First-principles data

Calculations on Pt8 Ti1 [I4/mmm, #139] with DFT-r2SCAN yield a formation energy of -0.49 eV/atom.

Calculations on Na5Sr3 [P4/mmm] with DFT-r2SCAN yield a formation energy of 0.01 eV/atom.

Calculations on Ac1 Pu1 Rb2 S4 [P2/m, #10] with r2SCAN+rVV10 yield a formation energy of -2.05 eV/atom.

Calculations on Ni2 Pt1 Rh1 W1 [P2₁/m, #11] with DFT-r2SCAN yield a formation energy of -0.14 eV/atom.

With DFT-r2SCAN, we obtain for Pd1 Rh1 Ti4 [P4/mmm, #123] a formation energy of -0.55 eV/atom.

Calculations on In1 Sc1 Zr6 [P4/mmm, #123] with DFT-r2SCAN yield a formation energy of -0.11 eV/atom.

Calculations on La6 S1 Si2 Te3 [C2/m, #12] with r2SCAN+rVV10 yield a formation energy of -1.65 eV/atom.

With r2SCAN+rVV10, we obtain for Ca2ZrSe4 [Pbam] a formation energy of -1.96 eV/atom.

Calculations on Am2 I5 [P2₁/m, #11] with r2SCAN+rVV10 yield a formation energy of -1.52 eV/atom.

With r2SCAN+U, we obtain for Cl6 Cs2 Np1 Rb1 [P2₁/c, #14] a formation energy of -2.36 eV/atom.

Calculations on C₈H₃₀N₄O₁₂P₄ [P1̄, #2] with r2SCAN+rVV10 yield a formation energy of -0.83 eV/atom.

With DFT-r2SCAN, we obtain for HfGa12 [Im-3] a formation energy of -0.03 eV/atom.

With r2SCAN+U, we obtain for EuUO3 [Pnma] a formation energy of -3.43 eV/atom.

Calculations on Li2Ge3I8 [C2/m] with r2SCAN+rVV10 yield a formation energy of -0.62 eV/atom.

With DFT-r2SCAN, we obtain for Ge2As2O7 [P-1] a formation energy of -1.49 eV/atom.

With r2SCAN+U, we obtain for Cd2 Cr2 O7 [P1̄, #2] a formation energy of -1.69 eV/atom.

With DFT-r2SCAN, we obtain for F8 Hg2 K1 Pd1 [P1̄, #2] a formation energy of -1.80 eV/atom.

With DFT-r2SCAN, we obtain for Al7 Ta8 [P4₂/mnm, #136] a formation energy of -0.24 eV/atom.

With DFT-r2SCAN, we obtain for Ba4AuZn2 [Cmcm] a formation energy of -0.29 eV/atom.

With DFT-r2SCAN, we obtain for Ca2 Pd2 Sb1 [C2/c, #15] a formation energy of -0.91 eV/atom.

With DFT-r2SCAN, we obtain for Ag1 Ca1 Sn3 [Cm, #8] a formation energy of -0.22 eV/atom.

With DFT-r2SCAN, we obtain for Nb1 Rh1 Ta2 [Fm3̄m, #225] a formation energy of -0.29 eV/atom.

Calculations on La3 Pd2 Sb4 [C2/m, #12] with r2SCAN+rVV10 yield a formation energy of -1.11 eV/atom.

Calculations on LaZn2Sb2 [Cmcm] with DFT-r2SCAN yield a formation energy of -0.55 eV/atom.